DFT results

Crystal	Symmetry	Case	Functional	Remark	Result
zinc blende AlN with Y on 8.33% of the cation sites	-	stress-free, one quasi-random Al44Y4N48 cell	HSE06 on r2SCAN+rVV10 geometries	not checked against measurements	E − E_wz 37.4 meV per formula unit
H2O* + Br* -> HBr* + OH* step on the Si-terminated Mo5Si3(110) slab	-	-	harmonic transition-state theory on RPBE//rev-vdW-DF2	the path's real top is probably higher; only an estimate, as no saddle converged	log10 of the forward rate constant in s⁻¹ at 200 °C, per site at unit coverages 5.4; log10 of the forward rate constant in s⁻¹ at 300 °C, per site at unit coverages 6.7; log10 of the forward rate constant in s⁻¹ at 400 °C, per site at unit coverages 7.7; log10(k_rev/s⁻¹) at 300 °C, per site at unit coverages 13.0
MgO	Fm-3m	Cr on Mg's site, net spin 3 μB at charge +1 and 4 μB at charge 0	DFT (r2SCAN)	such values missed their lab check	Franck–Condon relaxation energy in charge state +1 after a vertical transition from charge state 0 1.56 eV; S (q = +1, from the q = 0 geometry) 23; effective phonon energy ħΩ in charge state +1, along the +1/0 configuration coordinate 64 meV; Franck–Condon relaxation energy in charge state 0 after a vertical transition from charge state +1 1.57 eV; S (q = 0, from the q = +1 geometry) 23; effective phonon energy ħΩ in charge state 0, along the +1/0 configuration coordinate 63 meV
orthorhombic ZrSi2	Cmcm	diffusion of interstitial Os, axes c < a < b	PBEsol on r2SCAN geometries	not checked against measurements	E_m along [100] 3.61 eV; upper-bound migration barrier for diffusion in the (010) plane 3.71 eV; upper bound on the 3D migration barrier 6.33 eV; solution energy at the highest saddle point, relative to bulk Os 3.59 eV
OH adsorbed on a (321) molybdenum surface already carrying 1.8 acetylacetonate groups per square nanometer	-	1.67 nm² cell, acac: acetylacetonate	rev-vdW-DF2	this method missed its lab check on clean surfaces; the layer has a lower arrangement that the search missed	formation energy referenced to gas-phase H2O and H2 -1.79 eV
wurtzite GaN	P63mc	interstitial Fe, charge +2, 4 unpaired electrons, no free-carrier scattering, 1e20 defects/cm³	PBEsol (partly with r2SCAN force constants) + T-matrix and Boltzmann transport	the same calculation in r2SCAN missed its lab check on dopants that give free carriers; the defect's scattering is probably a little low; leaves out scattering by the defect's spin or reorientation	phonon thermal conductivity normal to the c-axis at 300 K 90.9 W/m·K; lattice contribution to the thermal conductivity in the c direction at 300 K 87.6 W/m·K
SnCl2 + SiF4 → SnClF + SiClF3 (gas-phase ligand exchange)	-	-	r2SCAN-D4//ωB97X-D3(BJ)	not checked against measurements	H(TS) − ΣH(isolated starting reactants) at 298 K for step 2 of 2 on the singlet path 56.4 kJ/mol
cubic ZnTe	F-43m	Pd at an interstitial site	r2SCAN+rVV10 with HSE06 band edges	a lower state may be missing; a further charge may be stable	highest thermodynamically stable charge state 1 e; lowest stable defect charge state 0.00 e
(0001)-oriented crystalline SiO2 (α-quartz) with 9.7 geminal surface hydroxyls per nm²	-	In atom (in C2H6In; bonded to 2 C, and to 2 O of the surface) of the adsorbed product of the step O-H* + InMe3 → O-InMe2* + CH4, coverage 0.70 per nm²	r2SCAN+rVV10	the product may have lower forms	length of the In–C bond 2.14 Å; closest In–O contact distance to the surface 2.12 Å; d_max(In–O) to the surface 2.37 Å; height above the topmost non-hydrogen atom of the adsorbate-free surface 1.4 Å
amorphous Ga-Zn oxide (Ga:Zn = 2:1)	-	Ga atom (bonded to 4 O; 3.20 Å from the defect) at interstitial H (charge -1; as a hydroxyl; nearest metals Ga at 2.4 Å, Zn at 2.6 Å, Zn at 2.7 Å, Zn at 3.1 Å and Ga at 3.2 Å)	DFT (r2SCAN)	such values missed their lab check; a learned potential made the glass; metals trap two of the electrons	⁷¹Ga quadrupole coupling constant (C_Q) 11.7 MHz; EFG asymmetry parameter η 0.33
tetragonal Ru2Al3	I4/mmm	vacancy-mediated migration of Ir, on Al's site, paired with a vacancy of Al	DFT (r2SCAN)	in the lowest pair an atom of Ru has filled the Al vacancy and left its own site empty	magnetic moment of the iridium atom in the minimum-energy configuration 0 μ_B; defect relaxation volume in the ground state -3.6 Å3; minimum Ir-Al distance in the ground state 2.49 Å; minimum Ir-Ru distance in the ground state 2.58 Å
reaction Ru(dmbd)(CO)3* → Ru(CH3C(CH)C(CH2)CH3)(CO)3* + H* on Ru(10-15)	-	dmbd: 2,3-dimethylbutadiene	rev-vdW-DF2	this method puts whole depositions too far uphill	surface reaction energy ΔE, each adsorbate in its own cell -0.71 eV